{"formula": "unterminated wurtzite-phase ZnO(10-10)", "case": "recoil ejection of Zn from the surface, PKA: Zn with 4 Zn–O bonds to the surface, depth from topmost atom: 0.84 Å, direction: outward normal, cell: 1.34 nm², temperature: 0 K", "xc": "r²SCAN", "mean length of its Zn-O bonds to the surface before the kick [Å]": 1.96, "atoms-in-molecules (AIM) charge on the kicked Zn before the impulse [e]": 1.27, "mean Bader charge on the bonded O neighbors before the kick [e]": -1.24}